First-principles data

SrRu2Ga3 in P6/mmm by DFT (PBEsol) → ρ_0 × λ (∥ c) 9.664 10⁻¹⁶ Ω m², ν_VRH 0.314, polycrystalline longitudinal elastic wave velocity v_l 4.811 km/s, shear sound speed (polycrystalline) 2.507 km/s, Debye temperature Θ_D from the average sound velocity 318.9 K
HgGa4P4Se in R3m, #160 by DFT (PBEsol) → incompressibility 77 GPa